DFT results

- (100)-oriented AgLiSO4 surface in I-4, 5.1 Å film: HSE06 hybrid DFT theoretical band gap 4.75 eV
- Co8LiZn3Ge4 in I4/mmm: DFT (PBEsol) theoretical band gap 0.00 eV